Calculations on tetragonal GaSr2BaO4F in I4/mcm, no. 140 with SevenNet-l3i5+D3(BJ) (machine-learned potential) yield a stiffness matrix element C44 of 58.76 GPa, a Poisson's ratio from the Hill-averaged bulk and shear moduli of 0.245, an aggregate compressional wave velocity VP of 5.362 km/s, a vt (polycrystal) of 3.118 km/s and a Debye temperature (elastic) of 414.6 K.
With PET-OMat-S (machine-learned potential), we obtain for hexagonal Co3NbB2 in P6/mmm, no. 191 a stiffness matrix element C44 of 186.8 GPa, a Poisson's ratio from the Hill-averaged bulk and shear moduli of 0.262, an aggregate compressional wave velocity VP of 7.498 km/s, a vt (polycrystal) of 4.261 km/s and a Debye temperature (elastic) of 656.0 K.
With PET-MAD-S 1.6 (machine-learned potential), we obtain for rhombohedral SnSi8C in R3m, no. 160 a stiffness matrix element C44 of 45.59 GPa, a Poisson's ratio from the Hill-averaged bulk and shear moduli of 0.270, a Vickers hardness HV from an empirical formula of 7.216 GPa, an aggregate compressional wave velocity VP of 7.057 km/s, a vt (polycrystal) of 3.960 km/s and a Debye temperature (elastic) of 488.6 K.
With PET-OMat-S (machine-learned potential), we obtain for Nb2Ta5 in R-3m a stiffness matrix element C44 of 29.33 GPa, a Poisson's ratio from the Hill-averaged bulk and shear moduli of 0.432, an aggregate compressional wave velocity VP of 3.903 km/s, a vt (polycrystal) of 1.351 km/s and a Debye temperature (elastic) of 173.7 K.
With PET-MAD-S 1.6 (machine-learned potential), we obtain for Hf2CS in P63/mmc (on the lattice of Hf2CSe) a stiffness matrix element C44 of 106.9 GPa, a Poisson's ratio from the Hill-averaged bulk and shear moduli of 0.182, an aggregate compressional wave velocity VP of 5.184 km/s, a vt (polycrystal) of 3.232 km/s and a Debye temperature (elastic) of 422.8 K.
Calculations on U2PtC2 in I4/mmm with DFT-r2SCAN (remark: doubtful) yield a stiffness matrix element C44 of 55.23 GPa, a Poisson's ratio from the Hill-averaged bulk and shear moduli of 0.307, an aggregate compressional wave velocity VP of 4.133 km/s, a vt (polycrystal) of 2.181 km/s and a Debye temperature (elastic) of 288.7 K.
With PET-OMat-S (machine-learned potential), we obtain for tetragonal Mn5Ta4Y in P4/mmm, no. 123 a stiffness matrix element C44 of 54.52 GPa, a Poisson's ratio from the Hill-averaged bulk and shear moduli of 0.307, an aggregate compressional wave velocity VP of 4.737 km/s, a vt (polycrystal) of 2.500 km/s and a Debye temperature (elastic) of 336.3 K.
With PET-OMat-S (machine-learned potential), we obtain for tetragonal Ni2PtCo3 in I41/amd, no. 141 a stiffness matrix element C44 of 135.3 GPa, a Poisson's ratio from the Hill-averaged bulk and shear moduli of 0.265, an aggregate compressional wave velocity VP of 5.038 km/s, a vt (polycrystal) of 2.848 km/s and a Debye temperature (elastic) of 415.3 K.